Simulation summary

With DFT-r2SCAN, we obtain for a Zn atom (bonded to 4 O at 1.86 to 2.09 Å) in InGaZnO4 quenched into the amorphous state at 3 K ps⁻¹ (melt-quench model no. 2, without defects) (remark: such values missed their lab check; a learned potential made the glass) an electric quadrupole interaction constant C_Q(⁶⁷Zn) of -26.6 MHz and an asymmetry ηQ of the quadrupole coupling tensor of 0.81.